DFT results

Formula  Method  Remark  Result
amorphous Hf94Ti6 oxide  r2SCAN+rVV10  a learned potential made the glass; this method failed its lab check; its conductivities tend to be low  Allen-Feldman thermal conductivity (100 K) 0.410 W/(m K); Allen-Feldman thermal conductivity (150 K) 0.566 W/(m K); Allen-Feldman thermal conductivity (200 K) 0.687 W/(m K); Allen-Feldman thermal conductivity (250 K) 0.776 W/(m K); Allen-Feldman thermal conductivity (400 K) 0.924 W/(m K); Allen-Feldman thermal conductivity (500 K) 0.970 W/(m K)
amorphous In36Zn36Ge28 oxide  r2SCAN+rVV10  a learned potential made the glass; this method failed its lab check; its conductivities tend to be low  Allen-Feldman thermal conductivity (100 K) 0.430 W/(m K); Allen-Feldman thermal conductivity (150 K) 0.552 W/(m K); Allen-Feldman thermal conductivity (200 K) 0.631 W/(m K); Allen-Feldman thermal conductivity (250 K) 0.685 W/(m K); Allen-Feldman thermal conductivity (400 K) 0.766 W/(m K); Allen-Feldman thermal conductivity (500 K) 0.791 W/(m K)
glassy Si₇N₃ (mass density 2.607 g cm⁻³)  r2SCAN+rVV10  a learned potential made the glass; this method failed its lab check; its conductivities tend to be low  Allen-Feldman thermal conductivity (100 K) 0.439 W/(m K); Allen-Feldman thermal conductivity (150 K) 0.626 W/(m K); Allen-Feldman thermal conductivity (200 K) 0.745 W/(m K); Allen-Feldman thermal conductivity (250 K) 0.821 W/(m K); Allen-Feldman thermal conductivity (400 K) 0.931 W/(m K); Allen-Feldman thermal conductivity (500 K) 0.963 W/(m K)
glassy BAlSiOx (B:Al:Si = 47:33:20)  r2SCAN+rVV10  a learned potential made the glass; this method failed its lab check; its conductivities tend to be low  Allen-Feldman thermal conductivity (100 K) 0.364 W/(m K); Allen-Feldman thermal conductivity (150 K) 0.512 W/(m K); Allen-Feldman thermal conductivity (200 K) 0.621 W/(m K); Allen-Feldman thermal conductivity (250 K) 0.702 W/(m K); Allen-Feldman thermal conductivity (400 K) 0.852 W/(m K); Allen-Feldman thermal conductivity (500 K) 0.909 W/(m K)
glassy Ge–Si–Se (44 at.% Ge, 22 at.% Si and 34 at.% Se)  r2SCAN+rVV10  a learned potential made the glass; this method failed its lab check; its conductivities tend to be low  Allen-Feldman thermal conductivity (600 K) 0.256 W/(m K)
glassy aluminum lanthanum oxide (Al₀.₅₉La₀.₄₁O₁.₅)  r2SCAN+rVV10  a learned potential made the glass; this method failed its lab check; its conductivities tend to be low  Allen-Feldman thermal conductivity (100 K) 0.393 W/(m K); Allen-Feldman thermal conductivity (150 K) 0.557 W/(m K); Allen-Feldman thermal conductivity (200 K) 0.676 W/(m K); Allen-Feldman thermal conductivity (250 K) 0.761 W/(m K); Allen-Feldman thermal conductivity (400 K) 0.898 W/(m K); Allen-Feldman thermal conductivity (500 K) 0.941 W/(m K)
glassy SiAlZrOx (Si:Al:Zr = 55:36:9)  r2SCAN+rVV10  a learned potential made the glass; this method failed its lab check; its conductivities tend to be low  Allen-Feldman thermal conductivity (600 K) 1.06 W/(m K)
glassy (Hf₀.₆₆Zr₀.₃₄)O₂  r2SCAN+rVV10  a learned potential made the glass; this method failed its lab check; its conductivities tend to be low  Allen-Feldman thermal conductivity (100 K) 0.423 W/(m K); Allen-Feldman thermal conductivity (150 K) 0.591 W/(m K); Allen-Feldman thermal conductivity (200 K) 0.717 W/(m K); Allen-Feldman thermal conductivity (250 K) 0.808 W/(m K); Allen-Feldman thermal conductivity (400 K) 0.954 W/(m K); Allen-Feldman thermal conductivity (500 K) 0.999 W/(m K)